Calculations on N at the P position (site 1 of 4) in monoclinic AlAs₂Ga₅P₄ (space group Pm) (substitution level 1/8) with HSE06 yield a calculated largest spacing between adjacent energy levels near the Fermi level of 0.754 eV and a calculated ε(lowest unoccupied) − ε(highest occupied) of 0.754 eV. Calculations on tetragonal Al₄Ir₅Ta (space group P4/mmm) with r²SCAN yield a lattice constant a of 2.935 Å and a c of 16.10 Å. Calculations on a neutral Ti-on-Ge antisite in Ti3Ta2Ge3 (space group P63/mcm) (32-atom cell) with HSE06 yield an electronic density of states near the Fermi level (within about 0.4 eV) of 0.472 states/eV per atom. Calculations on a (010) film of LaIrAl (about 8 Å thick (on the ordered crystal's own axes), with In for the outermost Al) with r²SCAN yield a work function Φ of 3.4 eV. With r²SCAN, we obtain for the (110) surface of TiTa2Nb2 (space group C2/m) (4.3 Å film) a nearest-neighbor distance averaged over all atoms of 2.579 Å, a height difference between the highest and lowest nuclei in the film of 2.993 Å and a shortest interatomic distance d_min of 2.559 Å. Calculations on Ga at the Mg position in orthorhombic MgS₄SeZn₄ (space group Imm2) (substitution level 1/5) with vdW-DF2 (remark: doubtful: it includes the strain energy of another functional's geometry) yield a substitution energy of 3.1 eV. With PBEsol, we obtain for the (100) surface of Fe5Co4Ge (space group C2/m) (11.5 Å film) an electronic density of states near the Fermi level (within about 0.2 eV) of 0.741 states/eV per atom, a spin polarization near the Fermi level of -38.30 % and a largest local spin magnetic moment μ_spin of 2.911 Bohr magnetons. Calculations on Pd at the Cu position in cubic CoCuIrSi (space group F4̄3m) (substitution level 1/8) with HSE06 yield a substitution energy of 1.1 eV. With LDA+SOC, we obtain for a (101̄0)-oriented trigonal AuPdSb₂ surface (space group P3̄m1) (d_slab = 11.1 Å) (remark: doubtful) an electronic density of states near the Fermi level (within about 0.2 eV) of 0.486 states/eV per atom. With r²SCAN+D3(BJ), we obtain for a sheet of Nb2WS4Se2 (space group Cm) (2 layers) a nearest-neighbor distance averaged over all atoms of 2.453 Å, a thickness t measured between outermost atomic centres of 9.461 Å and an average interlayer spacing of 6.203 Å. Calculations on tetragonal Ir₂RuW₃ (space group P4/mmm) with PBEsol yield a V/N of 15 Å³ per atom. Calculations on a film with its surfaces parallel to the (110) planes of AgAuScY (around 10 angstroms thick, outermost silver swapped out for copper) with r²SCAN yield a work function Φ of 3.4 eV. Calculations on a film with its surfaces parallel to the (0001) planes of Li₂NiO₂ (around 10 angstroms thick, outermost lithium swapped out for copper) with PBEsol yield a work function Φ of 4.3 eV. Calculations on a (110)-oriented tetragonal Pb₃Se₄Sn surface (space group P4/mmm) (d_slab = 15.1 Å) with SCAN yield an electron affinity of 3.8 eV. With PBEsol, we obtain for a (001)-oriented cubic GeNb surface (space group P2₁3) (d_slab = 12.7 Å) a specific surface energy of 1.9 J/m^2. Calculations on Na at the In position in B1 indium monoarsenide (substitution level 1/16) with HSE06 yield an electronic density of states near the Fermi level (within about 0.4 eV) of 0.469 states/eV per atom. With PBEsol, we obtain for tetragonal AgCaLaMg (space group P4mm) an electronic density of states near the Fermi level (within about 0.2 eV) of 0.823 states/eV per atom and a mean magnitude of the group velocity on the Fermi surface of 3.393 10⁵ m/s. Calculations on monoclinic In₂Te₃Zr (space group C2/m) with PET-OMat-S (machine-learned potential) yield a V/N of 32 Å³ per atom. Calculations on rhombohedral B₂CLa (space group R3̄m) with HSE06 yield an electronic density of states near the Fermi level (within about 0.4 eV) of 0.230 states/eV per atom. With BEEF-vdW, we obtain for a neutral Al vacancy (site 2 of 6) in TaNb3Al12 (space group P2/m) (32-atom cell) an electronic density of states near the Fermi level (within about 0.4 eV) of 0.372 states/eV per atom. With PET-OMAD-S (machine-learned potential), we obtain for tetragonal C₁₆CaLa₃Y₄ (space group I4mm) a K_0 of 104 GPa. Calculations on a (100)-oriented tetragonal H₄PdRb₂ surface (space group P4₂/mnm) (d_slab = 8.7 Å) with HSE06 yield a specific surface energy of 0.2 J/m^2. Calculations on Nb at the Ti position in orthorhombic NiTi (space group Pnma) (substitution level 1/16) with r²SCAN yield a lattice constant a of 5.187 Å, a b-axis length of 4.067 Å, a c of 5.094 Å, an average of the 11 shortest interatomic distances from the doping site of 2.704 Å and a volumetric strain based on volume per atom of 0.615 %. Calculations on In at the Ge position in chalcopyrite cadmium germanium diarsenide (space group I4̄2d) (substitution level 1/8) with r²SCAN+D3(BJ) (remark: doubtful: it includes the strain energy of another functional's geometry) yield a substitution energy of 0.2 eV. Calculations on the (100) surface of tetragonal TiSiO₄ (titanium orthosilicate) (space group P4̄2₁m) (d_slab = 6.6 Å) with rigid-ion Morse (force field) yield a specific surface energy of 1.6 J/m^2. With LDA, we obtain for the neutral Li interstitial in triclinic Ge₃Sn₄ (space group P1) (28-atom simulation cell) an electronic density of states near the Fermi level (within about 0.4 eV) of 0.160 states/eV per atom. Calculations on tetragonal OS₅Si₂Sr₂ (space group I4/mmm) with r²SCAN yield a V/N of 18 Å³ per atom. With vdW-DF2, we obtain for a two-dimensional structure of orthorhombic BiNi₂S (space group Pmma) (2 monolayers) an electronic density of states near the Fermi level (within about 0.2 eV) of 0.574 states/eV per atom. With r²SCAN, we obtain for trigonal Cd₂SeTe (space group P3m1) a lattice constant a of 4.490 Å and a c of 14.66 Å. With HISS+SOC, we obtain for a film with its surfaces parallel to the (010) planes of Se₅Tl₂ (around 12 angstroms thick, outermost selenium swapped out for tellurium) an electron affinity of 4.1 eV. With TM, we obtain for a (001)-oriented monoclinic In₂S₂Se surface (space group C2/c) (d_slab = 8.9 Å) an electron affinity of 4.5 eV. Calculations on a (112̄0)-oriented hexagonal C₂GeNb₄Sb surface (space group P6̄m2) (d_slab = 4.9 Å) with r²SCAN yield a work function Φ of 4.0 eV.